First-principles data

The (11-22) surface of Li2NbF6 (space group P-31m) was studied in r²SCAN, where its surface energy σ equals 0.4 J m-2.
CdIn2S4 (space group Fd-3m) was studied in r²SCAN, where its electronic contribution to the dielectric constant from r2SCAN equals 6.37. In the lab, it shows an electronic permittivity of 6.5.
Ag2CdGeSeS3 (space group Pc, #7) was studied in r²SCAN, where its modulus of elasticity in shear equals 15 GPa and its Young modulus equals 41 GPa.
Within r²SCAN, Rh15IrAs8 (space group P-42m, #111) is found to have a magnetic moment of 0.0 μB per atom.